At the rev-vdW-DF2//r²SCAN+rVV10 level, the ligand transfer F* + Al(CH3)3 → CH3* + AlF(CH3)2, which hands CH3 to a top La atom (originally bonded to 9 F) on (0001)-oriented LaF$_3$ surface (cell area 1.33 nm²) (remark: not checked against measurements; the ligand ends on another atom) shows an energy of reaction between the separated reactants and the separated products of 0.86 eV and an energy of the desorbed gaseous product relative to its adsorbed state of 0.93 eV. According to r²SCAN+rVV10//rev-vdW-DF2, the reaction C$_2$H$_5$* + O* → CH$_3$CH* + OH* on the Mo(321) surface (remark: not checked against measurements) has a reaction energy for separately adsorbed reactants and products of 0.73 eV. At the rev-vdW-DF2 level, the reaction RuO(cymene)* → Ru(cymene)* + O* on Ru(10-15) (cymene: p-cymene) (remark: this method puts whole depositions too far uphill; a bond is so stretched that an adsorbate may be little more than its pieces) shows a reaction energy for separately adsorbed reactants and products of -0.61 eV. According to RPBE//rev-vdW-DF2, the reaction Rh(cod)(Cp)* → Rh(cyclo[CH2CH2CHCHCH2CHCHCH])(Cp)* + H* on Rh(211) (cod: 1,5-cyclooctadiene) (remark: this method puts whole depositions too far uphill) has a reaction energy for separately adsorbed reactants and products of -1.42 eV. According to RPBE//rev-vdW-DF2, the decomposition of adsorbed SiBrN(CH$_3$)$_2$ to adsorbed SiN(CH$_3$)$_2$ and adsorbed Br on silicon-terminated TiSi(210) (indexed with b < c < a) (remark: not checked against measurements) has a reaction energy for separately adsorbed reactants and products of -0.10 eV. According to optB88-vdW//rev-vdW-DF2, the reaction of adsorbed Rh(CH$_2$CHCH$_2$) with adsorbed H to give adsorbed Rh and adsorbed CH$_3$CHCH$_2$ on Al/Rh-terminated RhAl(110) (remark: this method puts whole depositions too far uphill) has a reaction energy for separately adsorbed reactants and products of 0.34 eV. According to r²SCAN+rVV10, the reaction O-H* + Al(OiPr)3 → O-Al(OiPr)2* + iPrOH (first ligand exchange) on hydroxyl-terminated α-Al$_2$O$_3$(0001), 15.3 bridging OH per nm² (surface supercell of 1.37 nm²) (remark: not checked against measurements; other bonds change too) has an E(separated products) − E(separated reactants) of -1.61 eV. According to rev-vdW-DF2//r²SCAN+rVV10, the reaction Hf(MeCp)2Me2 → Hf(MeCp)2Me* + Me* (opening one of the surface's Si-Si bonds; Hf(MeCp)2Me2 = dimethylbis(methylcyclopentadienyl)hafnium) on H-passivated Si(100)-2×1 with each dimer atom bonded to one H (supercell area of 1.18 nm²) (remark: not checked against measurements; a structure isn't fully relaxed) has an energy change of reaction from isolated reactants to adsorbed products of -0.35 eV. At the optB88-vdW//rev-vdW-DF2 level, AlH$_2$(CH$_3$)* → AlH$_2$* + CH$_3$* on Al-terminated Al$_3$Ta(110) (remark: this method puts whole depositions too far uphill) shows a reaction energy for separately adsorbed reactants and products of 0.78 eV. According to rev-vdW-DF2, CHC(O)O* → CHCO* + O* on Cu(111) (remark: not checked against measurements) has a reaction energy for separately adsorbed reactants and products of 0.02 eV. At the HSE06-D3(BJ)//r²SCAN+rVV10 level, the reaction HfCl4 → HfCl3* + Cl* on hydroxylated m-ZrO$_2$($\bar{1}$11) with 4.5 bridging OH/nm² (supercell area of 1.33 nm²) (remark: not checked against measurements; the product is barely a minimum) shows an energy change of reaction from isolated reactants to adsorbed products of -2.54 eV. According to RPBE//rev-vdW-DF2, the elementary step SiHBr$_2$* + * → SiHBr* + Br* on C54-TiSi$_2$(111) with Si termination (remark: not checked against measurements) has a reaction energy for separately adsorbed reactants and products of -0.20 eV. According to rev-vdW-DF2//r²SCAN+rVV10, the etch step (*O)3Si(CH3) + HF(g) + HF(g) → (*O)2SiF(CH3) + *OH + HF(g) (HF breaking the Si-O back bond, with a second HF as the proton's relay) on amorphous SiO2 with 4.1 Si-CH3 per nm² (at the Si that starts bonded to O at 1.62, O at 1.64, O at 1.67 and C at 1.85 Å, whose 1.62 Å bond breaks, 1.45 nm² cell) (remark: not checked against measurements; may include the release of crowding strain; one patch of a glass that a learned potential made; one site of one small amorphous model) has a net energy change from isolated reactants to isolated products of -0.15 eV and a ΔE (separated reactants → adsorbed products) of -0.50 eV. At the RPBE//rev-vdW-DF2 level, the reaction CCHCHCHC(C)O* + O* → CCHCHCC(C)O* + OH* on Ir(211) (remark: not checked against measurements) shows a reaction energy for separately adsorbed reactants and products of 0.02 eV. At the optB88-vdW//r²SCAN+rVV10 level, the reaction O-[C5H13O2Si]* + Hf(MeCp)2Me(OMe) → O-Hf(MeCp)2(OMe)* + [C5H13O2Si]Me* (Hf(MeCp)2Me(OMe) = methoxo(methyl)bis(methylcyclopentadienyl)hafnium) at a full inhibitor layer of trimethoxy(propyl)silane (bound by Si(nPr)(OMe)3 + H* → SiC5H13O2* + CH4O; 2.5 per nm²), less one molecule per cell, on amorphous HfO2 with 6.7 OH per nm² (1.19 nm² cell) (remark: not checked against measurements; a spectator ligand has slipped on or left its metal; one patch of a glass that a learned potential made) shows an energy change of reaction from isolated reactants to adsorbed products of -0.25 eV. According to r²SCAN+rVV10, the reaction B-C + H2 → B-H + H-C of one molecule with one B-C bond in amorphous SiBCN network in which 8% of the atoms are hydrogen (simulation cell Si$_{28}$B$_{24}$N$_{54}$C$_8$H$_{10}$) (lowest-lying among such bonds considered) (remark: this method missed its lab check on reaction energies; the glass is a bond-switching model; this glass's gap and easiest reactions may be those of defects; the attacked bond doesn't fully break) has a product-state energy with the free molecule plus empty glass as the zero of energy (negative = more stable) of -1.26 eV. At the rev-vdW-DF2 level, the reaction AlF* + H* → Al* + HF* on Al-terminated γ-TiAl(110) (remark: this method puts whole depositions too far uphill) shows a reaction energy for separately adsorbed reactants and products of 2.59 eV. According to RPBE//rev-vdW-DF2, N(CH$_3$)$_3$* → CH$_3$N(CH$_2$)CH$_3$* + H* on Ni(111) (remark: not checked against measurements) has a reaction energy for separately adsorbed reactants and products of 0.26 eV. According to rev-vdW-DF2, CHNH_ads → CNH_ads + H_ads on silicon-terminated tetragonal MoSi$_2$(112) (remark: not checked against measurements) has a reaction energy for separately adsorbed reactants and products of -0.09 eV. According to r²SCAN+rVV10//rev-vdW-DF2, dissociation of adsorbed HCO into CO* and H* on Al-terminated θ-CuAl$_2$(001) (remark: not checked against measurements) has a reaction energy for separately adsorbed reactants and products of 1.49 eV. According to rev-vdW-DF2//r²SCAN+rVV10, the reaction Mg(C5H5)2(g) + NH2* → NH(MgC5H5)* + C5H6(g) (exchange with a surface group; the two bonds swap partners) at a surface Ga atom on otherwise clean Al0.25Ga0.75N(10-10) (a neighbouring N bears H, 1.29 nm² cell) (remark: not checked against measurements; one random arrangement of the alloy) has an E(separated products) − E(separated reactants) of -1.78 eV, a ΔE$_{rxn}$ from the separated reactants to the adsorbed products, prior to desorption of -2.30 eV and an energy needed to release the adsorbed product into the gas phase of 0.51 eV. According to rev-vdW-DF2//r²SCAN+rVV10, the reaction APTES → C9H22NO3Si* + H* (by C-H scission; APTES = (3-aminopropyl)triethoxysilane) on bare W(110) (1.13 nm² cell) (remark: not checked against measurements) has an energy of the adsorbed products relative to the separated reactants, with surface annealing of -3.02 eV. According to rev-vdW-DF2, the elementary step Mo(NH$_2$)I$_3$* → Mo(NH$_2$)I$_2$* + I* on β-Mo$_2$N(001) (Mo/N termination) (remark: this method puts whole depositions too far uphill; the program warned about an electronic state; close to its periodic image, so may depend on the cell's size) has a reaction energy for separately adsorbed reactants and products of -0.46 eV.